Simulation summary

- monoclinic Li2O4Rb2Sn [#12]: r²SCAN average Bader charge of Rb 0.82 e, average Bader charge of Li 0.87 e, average Bader charge of Sn 2.41 e, average Bader charge of O -1.45 e
- Sr5Zr3F22 [P21212]: r²SCAN average Bader charge of Sr 1.74 e, average Bader charge of Zr 2.91 e, average Bader charge of F -0.79 e
- Sc2Mg3Cu2 [Cmmm]: r²SCAN average Bader charge of Sc 1.42 e, average Bader charge of Mg 0.20 e, average Bader charge of Cu -1.73 e
- monoclinic CuPt4Sn [#12]: r²SCAN average Bader charge of Pt -0.39 e, average Bader charge of Cu 0.39 e, average Bader charge of Sn 1.18 e
- triclinic C12H10Cl2N6O8 [#2]: r2SCAN+rVV10 average Bader charge of C 0.38 e, average Bader charge of H 0.23 e, average Bader charge of O -1.05 e, average Bader charge of N -0.83 e, average Bader charge of Cl 3.31 e
- cubic Hf3N4Sc [#221]: r²SCAN average Bader charge of Sc 1.75 e, average Bader charge of Hf 2.08 e, average Bader charge of N -2.00 e
- C12H20Ge2O2 [P21/c]: r2SCAN+rVV10 average Bader charge of Ge 1.59 e, average Bader charge of H 0.04 e, average Bader charge of C -0.14 e, average Bader charge of O -1.15 e
- orthorhombic AsO2Sc4 [#66]: r²SCAN average Bader charge of Sc 1.33 e, average Bader charge of As -2.21 e, average Bader charge of O -1.45 e
- vacancy-ordered double perovskite Br6Cs2Hf: r2SCAN+rVV10 average Bader charge of Cs 0.86 e, average Bader charge of Hf 2.33 e, average Bader charge of Br -0.67 e
- orthorhombic Rh3Sc2Ta [#65]: r²SCAN average Bader charge of Sc 1.58 e, average Bader charge of Ta 1.30 e, average Bader charge of Rh -1.48 e
- tetragonal AlFe2Ni [#123]: r²SCAN average Bader charge of Fe -0.22 e, average Bader charge of Ni -1.18 e, average Bader charge of Al 1.62 e
- cubic Cl6CrCs2Tl [#225]: r2SCAN+U+rVV10 average Bader charge of Cs 0.89 e, average Bader charge of Tl 0.78 e, average Bader charge of Cr 1.65 e, average Bader charge of Cl -0.70 e
- trigonal AlBa2F11V2 [#145]: r2SCAN+U average Bader charge of Ba 1.76 e, average Bader charge of Al 2.63 e, average Bader charge of V 1.61 e, average Bader charge of F -0.85 e
- triclinic C12H9ClN2O4 [#2]: r2SCAN+rVV10 average Bader charge of C 0.17 e, average Bader charge of H 0.16 e, average Bader charge of O -1.05 e, average Bader charge of N -1.32 e, average Bader charge of Cl 3.29 e
- tetragonal Pd9ScTe2 [#123]: r²SCAN average Bader charge of Sc 1.67 e, average Bader charge of Pd -0.25 e, average Bader charge of Te 0.29 e
- SrAg6Sb2 [P4/mmm]: r²SCAN average Bader charge of Sr 1.46 e, average Bader charge of Ag -0.05 e, average Bader charge of Sb -0.59 e
- monoclinic Br8Fe2Fr [#12]: r2SCAN+U+rVV10 average Bader charge of Fr 0.88 e, average Bader charge of Fe 1.41 e, average Bader charge of Br -0.46 e
- monoclinic MoNi4Ru [#12]: r²SCAN average Bader charge of Mo 0.78 e, average Bader charge of Ni -0.14 e, average Bader charge of Ru -0.22 e
- monoclinic Hf3NTi [#12]: r²SCAN average Bader charge of Hf 0.39 e, average Bader charge of Ti 0.83 e, average Bader charge of N -1.98 e
- tetragonal NbRu5Ti4 [#123]: r²SCAN average Bader charge of Ti 1.45 e, average Bader charge of Nb 1.13 e, average Bader charge of Ru -1.39 e
- Mg3TiNi2 [Fd-3m]: r²SCAN average Bader charge of Mg 1.39 e, average Bader charge of Ti 1.04 e, average Bader charge of Ni -2.61 e
- tetragonal AlC3Th3 [#123]: r²SCAN average Bader charge of Th 1.95 e, average Bader charge of Al 0.86 e, average Bader charge of C -2.23 e
- YFe2P2 [I4/mmm]: r²SCAN average Bader charge of Y 1.72 e, average Bader charge of Fe 0.10 e, average Bader charge of P -0.96 e
- monoclinic NbO6Sr3 [#14]: r²SCAN average Bader charge of Sr 1.61 e, average Bader charge of Nb 2.87 e, average Bader charge of O -1.28 e